Simulation summary

Within EAM (force field), CoPdNi2 in R3m (+2.4% biaxial strain in the (0001) plane, other dimensions held) is found to have a lowest ω$_{opt}$(Γ) (< 0 if imaginary) of 65.44 cm^-1.
Within r2SCAN, Mg2CuGaTe4 in I-42m (remark: without LO-TO splitting) is found to have a maximum zone-center phonon frequency (no LO-TO splitting) of 276 cm^-1.
AlNiMoW in F$\bar{4}$3m, no. 216 was studied in HSE06, where its calculated electronic band gap equals 0.0 eV.
Within PBEsol, Al$_2$Se$_5$ in I4/m, no. 87 is found to have a total (electronic + ionic) dielectric constant of 20.